First-principles data

Mg$_2$ZnS$_3$ [Cc, no. 9], (0 1 0) surface plane, MgZnS$_2$ termination above Mg$_2$S$_2$; r2SCAN; surface relaxation Δz of the outer S atoms (relative to the slab center, outward positive): 0.08 Å; surface relaxation Δz of the outer Mg atoms (relative to the slab center, outward positive): -0.31 Å; surface relaxation Δz of the outer Zn atoms (relative to the slab center, outward positive): -0.45 Å
NiAu$_2$F$_8$ [P2$_1$/c, no. 14], (0 1 1) surface plane, F termination above F, Au, F and F, from the bulk band edges; HSE06; E$_{vac}$ − E$_{CBM}$: 6.65 eV
rhombohedral Ca$_3$SiO$_5$, point defect $\mathrm{P_{Si}}$, site 3a: 0 0 0.22; r²SCAN with HSE06 band edges (remark: further charges may be stable; The perfect crystal gains by a distortion that a defect or a carrier set off in another calculation, so it is probably unstable at 0 K, and these numbers are for the undistorted form); ε(+/-) − E$_v$: 4.71 eV; E$_c$ − ε(+/-): 0.11 eV
ordered W$_{0.5}$Mo$_{0.5}$S$_2$ [Cmm2, no. 35], point defect $\mathrm{Ni_{W}}$, under the most favorable growth conditions for the defect; r²SCAN+rVV10 with HSE06 band edges; formation energy E$_f$ of the defect with charge +2 for a Fermi level at the top of the valence band: 3.13 eV; formation energy E$_f$ of the defect with charge +1 for a Fermi level at the top of the valence band: 2.71 eV; formation energy E$_f$ of the defect with charge 0 for a Fermi level at the top of the valence band: 2.84 eV; formation energy E$_f$ of the defect with charge -1 for a Fermi level at the top of the valence band: 3.39 eV; formation energy E$_f$ of the defect with charge -2 for a Fermi level at the top of the valence band: 4.47 eV; formation energy E$_f$ of the defect with charge -3 for a Fermi level at the top of the valence band: 6.06 eV